Simulation summary

[PBE+D3(BJ)] 1T-hafnium diselenide [P-3m1]: E_form = -1.34 eV per atom
[r2SCAN meta-GGA] Mg2CdZnO4 [Amm2], (010) surface, 12.0 Å film: E_surf = 1.05 J/m²